Calculated properties

Task: estimate the HSE result for the H interstitial neighboring an O self-interstitial in InGaZnO4 in P2/m (ordered-cation model, ground-state structure for each q) (remark: the pair may not be bound; not checked against measurements).
Answer: relaxation volume (charge state +2, electron reservoir at the VBM) 23.2 Å³ and Ω_rel for q = +2 with EF at the conduction-band minimum 30.6 Å³

Task: estimate the PBEsol on r2SCAN+rVV10 geometries result for Y/V co-substituted rutile TiO2 (1 Y and 1 V per 8 f.u., each replacing one Ti) (space group Cm, lowest-energy configuration sampled, fully relaxed at zero pressure, a ≤ b in the parent rutile frame) (remark: this method missed its lab check; functionals give different forms of the rutile cell).
Answer: clamped-ion permittivity ε∞,a 6.25, b-axis optical permittivity 6.25 and high-frequency dielectric constant along c 6.99